DFT results

compound, case, functional, remark, result
"substrate-free HfO2 film 6 cation layers thick, cut parallel to the (001) plane of the antipolar Pbca crystal", "indexed with a = 10.0 Å, b = 5.2 Å, c = 5.0 Å, clean slab, 2 Hf replaced by La in the middle layers, with 1 O vacancy, per 52 Å² cell", r2SCAN on r2SCAN+rVV10 geometries, not checked against measurements, solution energy (taking up hexagonal La2O3 and giving off monoclinic HfO2) 0.634 eV per La; magnitude of the change on doping in the vacuum-level step 0.09 eV
"freestanding Hf0.5Zr0.5O2 membrane with (111) faces and 6 cation layers, derived from the monoclinic P21/c polymorph", "Hf–Zr alternating planes, no adsorbates, 2 La_Hf + 1 V_O / 49 Å², dopants in the outermost cation layer", PBEsol on r2SCAN+rVV10 geometries, not checked against measurements, solution energy (taking up hexagonal La2O3 and giving off monoclinic HfO2) -0.751 eV per La; change on doping in the vacuum-level step (face near the dopants minus far face) -0.58 eV